Simulation summary

rhombohedral CdZn₄Se₅ [R3m], -1.5% (0001) biaxial strain / PET-MAD-S 1.6 (machine-learned potential) (remark: without LO-TO splitting) / maximum zone-center phonon frequency (no LO-TO splitting): 243 cm⁻¹